{"compound": "MgO", "space_group": "Fm-3m", "system": "Os on Mg's site, charge +2, spin 1, about D4h symmetry, nucleus: Os with 6 O at 1.98 to 2.05 Å, part of the defect and with the most spin", "method": "r²SCAN on HSE06 geometries", "net spin on the atom (in its Voronoi cell) [electrons]": 1.422}